## LaPdSi(112̄0) surface [P6₃/mmc], slab thickness = 6.3 Å
r²SCAN results
mean nearest-neighbour distance: 2.641 Å
film thickness (nucleus to nucleus): 4.245 Å
shortest interatomic contact: 2.378 Å

## Cd₂Hg₂STe₃(0 1 0) surface [Cm], slab thickness = 11.2 Å
r²SCAN results
mean nearest-neighbour distance: 2.665 Å
film thickness (nucleus to nucleus): 9.692 Å
shortest interatomic contact: 2.475 Å